AgGaSnS4 (I-4) was studied in mBEEF, where its mean electron effective mass equals 0.28 electron masses.
Within HSE06, BAlPSb (R3m, rhombohedral) is found to have a mean electron effective mass of 0.31 electron masses.
Ba₄B₂O₆BrCl (P3m1, trigonal) was studied in r2SCAN, where its mean electron effective mass equals 0.55 electron masses.
NiGeO₃ (R3̄, rhombohedral) was studied in r2SCAN, where its mean electron effective mass equals 1.65 electron masses.
Within PBEsol, the cesium rubidium lanthanum oxide CsRbLa₂O₄ (P6̄m2, hexagonal) is found to have a mean electron effective mass of 0.62 electron masses.
Within mBJ, the lithium beryllium phosphide LiBeP (P4/nmm, tetragonal) is found to have a mean electron effective mass of 0.35 electron masses.
Within HLE17, MgIn₂Se₃S (P1, triclinic) is found to have a mean electron effective mass of 0.28 electron masses.
Within rVV10, the gold cadmium iodide AuCdI₃ (C2/m, monoclinic) is found to have a mean electron effective mass of 0.15 electron masses.